Calculated properties

Compound  Case  Method  Remark  Result
Mo substituting for one Si atom at a depth of 0.5 Å in Si-terminated tetragonal MoSi2(112)  -  BEEF-vdW on rescaled rev-vdW-DF2 geometries  the same calculation in rev-vdW-DF2 missed its lab check on pure metals; metastable, as a structure with a displaced host atom lies lower  substitution energy (Mo taken from solid Mo, Si returned to solid Si) 1.68 eV; segregation energy (from the like site 4.4 Å deep, negative if this site is favored) -0.57 eV
Al on W's site in amorphous Ta40W35Si25  mean over sites  PBEsol on r2SCAN geometries  not checked against measurements; a learned potential made the glass; only 2 sites gave a value  substitution energy (against bulk Al and bulk W) -0.17 eV
B in place of one Co atom 4.0 Å below the ferromagnetic Co(0001) surface  -  BEEF-vdW on rescaled rev-vdW-DF2 geometries  the same calculation in rev-vdW-DF2 missed its lab check on pure metals  substitution energy (B taken from gaseous BH3 minus 3/2 H2, Co returned to ferromagnetic solid Co) 0.20 eV
I_Ni in NiAl(110) (Al/Ni-terminated, site depth 2.1 Å)  -  BEEF-vdW on rescaled rev-vdW-DF2 geometries  the same calculation in rev-vdW-DF2 missed its lab check on pure metals; metastable, as a structure with a displaced host atom lies over 1 eV lower  substitution energy (I taken from gaseous HI minus ½ H2, Ni returned to ferromagnetic solid Ni) 5.13 eV; segregation energy (from the like site 4.2 Å deep, negative if this site is favored) -1.10 eV